Calculated properties

crystal  system  theory  remark  equilibrium trap charge state with the Fermi level at Ev of Al0.25Ga0.75N [e]  stable charge state at the CBM of Al0.25Ga0.75N [e]
interstitial H near the interface of Si3N4 on the polar faces of Al0.25Ga0.75N  0.1 Å into the amorphous Si3N4 from interface 2, the N face, (000-1), of Al0.25Ga0.75N against Si3N4, bonded to 1 N at charge +1, bonded to 1 Si at charge -1  DFT-r2SCAN  one site in one model; shallow levels aren't counted  1  -1